tetragonal La2Rh2Sn (space group P4/mbm, no. 127) | DFT-r2SCAN | net moment 0.0 μB/atom
cubic FeAl (space group Pm-3m, no. 221), without spin polarization | DFT-r2SCAN | net moment 0.0 μB/atom
orthorhombic MgB4 (space group Pnma, no. 62) | r2SCAN+rVV10 | net moment 0.0 μB/atom
MnFe3O5 (space group Cmcm) | r2SCAN+U (remark: the magnetic order is undecided) | net moment 0.0 μB/atom
BeCdGe2P4 (space group I-4) | r2SCAN+rVV10 | net moment 0.0 μB/atom
triclinic Pb8U3Te5O32 (space group P-1, no. 2) | DFT-HSE06 | net moment 0.0 μB/atom
TbAl4 (space group Imma) | DFT-r2SCAN (remark: 4f moments left out) | net moment 0.0 μB/atom
tetragonal SrTi4O9 (space group P4/n, no. 85) | DFT-HSE06 | net moment 0.0 μB/atom
Mg2PdIn2 (space group I4/mmm) | DFT-r2SCAN | net moment 0.0 μB/atom
tetragonal Ag2InAlSe4 (space group I-4, no. 82) | HSE06+D3 | net moment 0.0 μB/atom
tetragonal Cs2IrOCl5 (space group I4mm, no. 107) | DFT-r2SCAN | net moment 0.0 μB/atom
hexagonal Mg2RuSi (space group P63/mmc, no. 194) | r2SCAN+rVV10 | net moment 0.0 μB/atom
L12 TaRh3 (space group Pm-3m) | DFT-r2SCAN | net moment 0.0 μB/atom
monoclinic Ge3AsTe6 (space group P21/m, no. 11) | r2SCAN+D4 | net moment 0.0 μB/atom
orthorhombic Sc3MgIn (space group Cmcm, no. 63) | DFT-r2SCAN (remark: the magnetic order is undecided) | net moment 0.2 μB/atom
SrCaPb (space group Pnma) | DFT-r2SCAN | net moment 0.0 μB/atom
δ-NiIn (space group Pm-3m, no. 221) | DFT-r2SCAN | net moment 0.0 μB/atom
CrV2S4 (space group C2/m) | revTPSS | net moment 0.0 μB/atom
tetragonal Sr2H2Te (space group I4/mmm, no. 139) | optB86b-vdW | net moment 0.0 μB/atom
tetragonal Ti2Cu3 (space group P4/nmm, no. 129) | r2SCAN+rVV10 | net moment 0.0 μB/atom
trigonal V2NH (space group P-3m1, no. 164) | DFT-r2SCAN | net moment 0.0 μB/atom
CaPt3Ge (space group P4mm) | DFT-r2SCAN | net moment 0.0 μB/atom
hexagonal CaPdIn (space group P-62m, no. 189) | r2SCAN+rVV10 | net moment 0.0 μB/atom
monoclinic AgGaTeSe (space group Cc, no. 9) | r2SCAN+rVV10 | net moment 0.0 μB/atom
monoclinic Ag2Au2In (space group C2/c, no. 15) | DFT-r2SCAN | net moment 0.0 μB/atom
monoclinic Ag2ZnGeSeS3 (space group Cm, no. 8) | DFT-r2SCAN | net moment 0.0 μB/atom
monoclinic InTe5 (space group Cm, no. 8) | r2SCAN+rVV10 | net moment 0.0 μB/atom
Ca2Ga6O11 (space group Pnnm) | PBE0 | net moment 0.0 μB/atom
hexagonal HoFe4B (space group P6/mmm, no. 191) | r2SCAN+rVV10 (remark: 4f moments left out) | net moment 1.4 μB/atom
tetragonal SrIr2GaSi (space group P4/nmm, no. 129) | DFT-r2SCAN | net moment 0.0 μB/atom
tetragonal Zr5MnSb2 (space group I4/mcm, no. 140) | DFT-r2SCAN | net moment 0.0 μB/atom
KLiS (space group P4/nmm) | r2SCAN+rVV10 | net moment 0.0 μB/atom